DFT results

At the r²SCAN ΔSCF on r²SCAN+rVV10 geometries level, a surface W atom (bonded to 10 W, and to 2 C and N of the adsorbate; level with the adsorbate-free surface's top heavy atom) beside intact adsorbed imidazole on adsorbate-free W(110) (surface coverage 0.88 nm⁻²) (remark: its lab check passed, but had no case like this) shows a W 4f7/2 binding energy (referenced to the Fermi level, calibrated to one measured line) of 31.11 eV, a W 4f7/2 BE shift from the substrate signal of -0.28 eV, a W 4f7/2 XPS shift due to initial-state effects, measured from the substrate's own peak of -0.25 eV and a final-state component of the W 4f7/2 CLS (referenced to the substrate line) of -0.03 eV.